{"formula": "Pca2_1 HfO₂ (010) slab in vacuum (6 cation layers)", "case": "polar axis c, with 1 H2O taken up on each face per 26 Å² cell", "xc": "LDA on r2SCAN+rVV10 geometries", "remark": "not checked against measurements; sensitive to the arrangement of H", "magnitude of the vacuum potential step across the slab [eV]": 0.01}
{"formula": "β-trisilicon tetranitride", "case": "P_Si–V_N pair, charge -3, spin 1/2, on the N site with 3 Si at a mean 1.74 Å, about Cs symmetry, nucleus: Si with 3 N at 1.75 to 1.77 Å and 1 P at 2.16 Å, 2.16 Å from the atom with the most spin, mean of 2 alike", "xc": "DFT-HSE06", "remark": "its atoms moved far from the named sites; the isotropic part lacks core polarization", "isotropic hyperfine interaction with the ²⁹Si nucleus [MHz]": 4.93, "anisotropic ²⁹Si hyperfine constant b (A∥ = a + 2b) [MHz]": -3.93}
{"formula": "gaseous BeF", "case": "name: beryllium monofluoride", "xc": "binary-encounter-Bethe (BEB) theory on Hartree-Fock orbitals with an ωB97M-V threshold", "remark": "not checked against measurements", "total electron ionization cross section at 10 eV [Å²]": 0.135, "total electron ionization cross section at 12 eV [Å²]": 0.392, "total electron ionization cross section at 15 eV [Å²]": 0.704, "total electron ionization cross section at 20 eV [Å²]": 1.18, "total electron ionization cross section at 30 eV [Å²]": 2.00, "total electron ionization cross section at 50 eV [Å²]": 2.64}
{"formula": "OH-terminated amorphous InGaZnO₄ (6.9 OH nm⁻²)", "case": "surface O atom (bonded to 2 Zn, and to Si of the adsorbate; accepting an H bond from O; 0.8 Å below the adsorbate-free surface's top heavy atom) beside intact adsorbed SiF4, coverage 0.86 per nm²", "xc": "HSE06 ΔSCF on r2SCAN+rVV10 geometries", "remark": "its lab check passed, but had no case like this; one small patch, and a learned potential made the glass; the surface is metastable, as it has a lower form; a bond of the surface opens", "O 1s BE (vs. E_vac of the adsorbate-free surface, one-point calibration to experiment) [eV]": 536.28, "O 1s chemical shift referenced to the substrate's own O 1s line [eV]": 1.74}
{"formula": "a-In-Zn-O (cation ratio In:Zn = 1:1)", "case": "In atom (neighbours O at 2.09, 2.17, 2.21 and 2.26 Å; nearest metal Zn at 3.01 Å; 2.01 Å from the defect) with the most spin in its sphere at an O vacancy (charge +1; the missing O was bonded to 2 In and 1 Zn; nearest metals In at 2.0 Å, Zn at 2.1 Å, In at 2.2 Å, In at 3.1 Å and In at 3.3 Å)", "xc": "DFT-r2SCAN", "remark": "a learned potential made the glass; it may ionize in a larger cell; this form is never the stable one in HSE06", "integrated s spin density within the atom's PAW sphere [electrons]": 0.105, "np↑ − np↓ within the atomic PAW sphere [electrons]": 0.081, "on-site d spin population (PAW sphere) [electrons]": 0.002}
{"formula": "gas-phase reaction V(OEt)4 + H2O → V(OH)(OEt)3 + EtOH", "xc": "PBE0-D3(BJ)", "remark": "not checked against measurements; the saddle lies below the separated products; the barrier from the reactants' complex may be much higher", "single-step enthalpy barrier at 298 K from separated reactants [kJ/mol]": 13.5, "entropy of activation at 298 K and 1 bar (elementary step, from separated reactants) [J/(mol K)]": -175}
{"formula": "reaction Ru(EtCp)2(g) + 14 NH3(g) → Ru(s) + 14 HCN(g) + 23 H2(g)", "xc": "optB88-vdW//rev-vdW-DF2", "remark": "this method missed its lab check, putting depositions too far uphill", "ΔEel for the reaction [eV]": 29.25, "ΔrG at 200 °C, pi = 1 bar for every gas [eV]": 9.71, "ΔrG at 300 °C, pi = 1 bar for every gas [eV]": 6.76, "ΔrG at 400 °C, pi = 1 bar for every gas [eV]": 3.74}
{"formula": "GeAsSe", "sg": "Pnna", "case": "point defect Nᵢ", "xc": "DFT-HSE06", "remark": "a lower state may be missing; this method missed its lab check", "charge-state transition level (0/+) referenced to the VBM [eV]": 0.67, "donor ionization energy (0/+) [eV]": 1.64, "acceptor ionization energy (-/0) [eV]": 1.59, "charge-state transition level (-/0) under the CBM [eV]": 0.72}
{"formula": "gas-phase reaction InCl2(StBu) → InCl2(SH) + Me2C=CH2", "xc": "transition-state theory on ωB97M-V//PBE0-D3(BJ)", "remark": "not checked against measurements", "log10 of the first-order rate coefficient at the high-pressure limit, in s⁻¹, at 200 °C": -7.8, "log10 of the first-order rate coefficient at the high-pressure limit, in s⁻¹, at 300 °C": -3.9, "log10 of the first-order rate coefficient at the high-pressure limit, in s⁻¹, at 400 °C": -1.1}
{"formula": "amorphous indium gallium zinc oxide with an atomic ratio of In:Ga:Zn = 5:1:6", "case": "O atom (neighbours Zn at 1.96 Å (which has 4 O), Zn at 2.13 Å (4 O), In at 2.17 Å (5 O), In at 2.30 Å (4 O); 2.91 Å from the defect) at an O vacancy holding one H (charge 0; as H on metal; the missing O was bonded to 2 In and 2 Zn; nearest metals In at 1.8 Å, In at 2.0 Å, In at 2.5 Å, Zn at 2.5 Å and Zn at 2.8 Å)", "xc": "DFT-r2SCAN", "remark": "a learned potential made the glass; it may ionize in a larger cell; this form is never the stable one in HSE06", "integrated s spin density within the atom's PAW sphere [electrons]": 0.007, "np↑ − np↓ within the atomic PAW sphere [electrons]": 0.049}
{"formula": "clean Ge(001)-2×1", "case": "reaction Si (second layer) + Ge (top layer) → Si (top layer) + Ge (second layer) (direct exchange between the top two layers; the two bonded atoms swap places directly, with no adatom or vacancy to help), 2.56 nm² cell", "xc": "r2SCAN+rVV10", "E_ZPE(TS) − E_ZPE(initial state) [eV]": -0.04, "zero-point energy correction to the reaction energy [eV]": 0.00}
{"formula": "indium monoarsenide", "sg": "F4̄3m", "case": "Cd substituting for In at the (110) antiphase boundary, after sliding sideways from the ideal structure, charge -1", "xc": "PBEsol on r2SCAN geometries", "remark": "not checked against measurements", "segregation energy at the site closest to the fault plane (negative = bound) [eV]": 0.103, "E_seg at the most stable site near the fault, negative for binding [eV]": -0.059}
{"formula": "reaction Mo(acac)3* + O* → Mo(acac)2* + CH3C(O)2CHC(CH3)O* on Mo(110)", "case": "acac: acetylacetonate", "xc": "harmonic transition-state theory on r2SCAN+rVV10//rev-vdW-DF2", "remark": "the same calculation in rev-vdW-DF2 missed its lab check on barriers; a much lower path may exist; only an estimate, as no saddle converged", "base-10 logarithm of the per-site forward rate constant in s⁻¹ at 200 °C and unit coverages": -11.1, "base-10 logarithm of the per-site forward rate constant in s⁻¹ at 300 °C and unit coverages": -6.8, "base-10 logarithm of the per-site forward rate constant in s⁻¹ at 400 °C and unit coverages": -3.8, "300 °C reverse rate constant per site at unit coverages, log10(k/s⁻¹)": -4.1}
{"formula": "CHCHC* → CHC* + CH* on Co(0001)", "xc": "RPBE//rev-vdW-DF2", "remark": "the barrier may be too low, as DFT didn't follow the whole path", "intrinsic activation energy of the surface step, from the adsorbed reactant [eV]": 0.91}
{"formula": "AlOs", "sg": "Pm3̄m", "case": "H bound to the Os vacancy", "xc": "DFT-r2SCAN", "remark": "not checked against measurements", "common logarithm of the vacancy content per matrix atom that puts half of the H in H–vacancy complexes at 100 °C": -11.7, "common logarithm of the vacancy content per matrix atom that puts half of the H in H–vacancy complexes at 400 °C": -6.6, "common logarithm of the vacancy content per matrix atom that puts half of the H in H–vacancy complexes at 800 °C": -4.3}
{"formula": "adsorbate-free Si(100) with buckled Si-Si dimers in a p(2×2) arrangement", "case": "surface Si atom (bonded to 3 Si, and to Cl of the adsorbate; 0.3 Å below the adsorbate-free surface's top heavy atom; one of 2 alike) beside intact adsorbed SOCl2, coverage 0.85 per nm²", "xc": "HSE06 ΔSCF on r2SCAN+rVV10 geometries", "remark": "its lab check passed, but had no case like this; at best metastable, as a reacted form is lower; a bond of the surface opens", "Si 2p3/2 BE (vs. E_vac of the adsorbate-free surface, one-point calibration to experiment) [eV]": 105.23, "Si 2p3/2 chemical shift referenced to the substrate's own Si 2p3/2 line [eV]": 0.93}
{"formula": "bare cubic TaN(100), distorted", "case": "F atom (bonded to Mo, and to Ta of the surface; one of 4 alike) of intact adsorbed MoF6, coverage 0.65 per nm²", "xc": "r2SCAN ΔSCF on r2SCAN+rVV10 geometries", "remark": "its lab check passed, but had no case like this; the thin slab distorts; the surface is metastable, as it has a lower form; the slab is probably too thin, so it may be 0.4 eV off; at best metastable, as a reacted form is lower", "F 1s binding energy (referenced to the Fermi level, calibrated to one measured line) [eV]": 684.82}
{"formula": "pseudomorphic In₀.₅Al₀.₅As/In₀.₅Ga₀.₅As(001)", "case": "mean line of the regular As atoms inside the In0.5Ga0.5As in a stack", "xc": "HSE06 ΔSCF", "remark": "one small model of the interface; the alloy is an ordered stand-in", "As 3d core-level shift vs. AsH₃ gas (solid BE from the In₀.₅Ga₀.₅As VBM, gas BE from the vacuum level) [eV]": -8.49}
{"formula": "amorphous Al₂O₃ surface with an OH density of 7.2 nm⁻²", "case": "reaction O-H* + MoO2Cl2 → O-MoO2Cl* + HCl at a full inhibitor layer of 1,2,4-triazole (bound by triazole + OH* → C2H2N3* + H2O; 2.7 per nm²), less one molecule per cell,, 1.11 nm² cell, gas at 10 Pa", "xc": "transition-state theory on HSE06-D3(BJ)//r2SCAN+rVV10", "remark": "not checked against measurements; one patch of a glass that a learned potential made; the slab has a lower form; with estimated vibrations", "lg(r_net / s⁻¹) per site, competing pathways excluded, T = 250 °C": 4.2, "lg(r_net / s⁻¹) per site, competing pathways excluded, T = 400 °C": 4.2, "lg(r_net / s⁻¹) per site, competing pathways excluded, T = 550 °C": 4.1}
{"formula": "an isolated pair of neutral Se and W atoms", "case": "lowest electronic state found, spin-unrestricted", "xc": "scalar-relativistic ωB97M-V", "remark": "unlike r2SCAN's", "difference between the numbers of majority- and minority-spin electrons at 2.2 Å": 2}
{"formula": "rock salt-type Ga₀.₇₅Sc₀.₂₅N:In (12.5% of cations)", "case": "stress-free, one quasi-random Ga30Sc12In6N48 cell", "xc": "HSE06 on r2SCAN+rVV10 geometries", "remark": "the same calculation in r2SCAN+rVV10 missed its lab check", "energy difference from the wurtzite phase, E − E_wurtzite [meV per formula unit]": 509.8}
{"formula": "the first intermediate in the aqueous cleavage of the Si-Ge bond of Si(OSiH3)3-GeH3 (a cluster model of SiGe under its native oxide) by water", "case": "3 further explicit waters, in pure water, associative path; at this point: adduct", "xc": "B3LYP-D4/C-PCM", "distance between the central Si and the leaving Ge [Å]": 2.391}
{"formula": "the gas-phase reaction Ag(hfac) → Ag + hfac", "case": "hfac: hexafluoroacetylacetonato", "xc": "ωB97M(2)//PBE0-D3(BJ)", "remark": "not checked against measurements", "bond dissociation energy at 298 K (as an enthalpy) [kJ/mol]": 288.6}
{"formula": "the reaction CH3C* → CH3* + C* on Al-terminated Al3Ta(110)", "xc": "harmonic transition-state theory on RPBE//rev-vdW-DF2", "remark": "a lower minimum than the products' lies just after the saddle", "300 °C reverse rate constant per site at unit coverages, log10(k/s⁻¹)": 1.2}
{"formula": "Si_Hf in the TaN(001)/a-HfO₂/TaN(001) stack with 4.8 excess O per nm²", "case": "3.0 Å from the electrode's outer plane at interface 1, at a site bonded to 1 N + 6 O, 8.0×10¹³ per cm²", "xc": "DFT-PBEsol", "remark": "one site in one model; includes a wider rearrangement of the stack; not checked against measurements", "formation energy at the electrode Fermi level, referenced to Si and hcp Hf [eV]": 3.06}
{"formula": "Rh(CH₂CHCH₂)(CO)₂* → Rh(CO)₂* + CH₂CHCH₂* on Rh(211)", "xc": "rev-vdW-DF2", "remark": "this method puts whole depositions too far uphill", "reaction energy at infinite separation of the adsorbed species [eV]": -0.41}
{"formula": "α-quartz silicon(IV) oxide", "case": "B_Si–P_Si pair, charge 0, C1 symmetry, local vibrational mode: the 3rd highest of 6, mainly a stretch of O-P", "xc": "DFT-r2SCAN", "fraction of the mode's kinetic energy on one O atom 1.46 Å from the defect P atom": 0.45, "KE(defect P)/KE(mode)": 0.34, "KE(defect B)/KE(mode)": 0.06, "fraction of the mode's kinetic energy on one O atom 1.38 Å from the defect B atom": 0.06, "polar angle θ of the displacement relative to c (defect P) [°]": 71}
{"formula": "bare C54-TiSi₂(001) slab", "case": "reaction aniline → C6H6N* + H* (by C-H scission), 1.57 nm² cell", "xc": "optB88-vdW//r2SCAN+rVV10", "remark": "r2SCAN+rVV10 missed its lab check on barriers; the slab has a lower form", "saddle-point energy relative to the isolated reactants [eV]": -0.29}
{"formula": "3C-SiC (F-43m) with In on 3.7% of the C sites (1.8×10²¹ cm⁻³)", "case": "periodic array of neutral dopants, at the undoped r2SCAN lattice, no spin-orbit coupling", "xc": "LAK on r2SCAN geometries", "remark": "not checked against measurements", "dopant scattering strength for holes 0.26 eV from the band edge at scattering vector 0.83 Å⁻¹, as rms matrix element times cell volume [eV Å³]": 26}
{"formula": "hydroxylated monoclinic ZrO2(-111), with 4.5 bridging OH per nm², carrying the product of O-H* + Ru(tmm)(CO)3 → O-Ru(CO)3(tmm·H)*", "case": "H2 adsorbed, 1.33 nm² cell", "xc": "rev-vdW-DF2//r2SCAN+rVV10", "remark": "not checked against measurements", "energy change on adsorption of the intact molecule (negative if bound) [eV]": -0.13}
{"formula": "(Ge)(O)(Si)Si• center plus S near the interface between HfO₂/SiO₂ and Si₀.₇₅Ge₀.₂₅(001) epitaxially strained to Si", "case": "0.6 Å into the Si0.75Ge0.25 from interface 1, the upper (001) face of Si0.75Ge0.25 against SiO2", "xc": "DFT-HSE06", "remark": "one site in one model; the passivant also bonds to other atoms; the defect moves or rebonds away from this site", "net spin moment, q = +1 [μB]": 0.00, "S–Si bond length, the shortest bond of the S atom, in charge state +1 [Å]": 2.058, "net atomic charge on the S atom from IAO population analysis, charge state +1 [e]": -0.36}
{"formula": "gas-phase dissociation CF3OCF=CF2 → CF3O + C2F3", "case": "parent molecule: perfluoro(methyl vinyl ether)", "xc": "PBE0-D3(BJ)//ωB97X-D3(BJ)", "remark": "not checked against measurements", "bond dissociation energy (BDE) at 0 K [eV]": 4.62}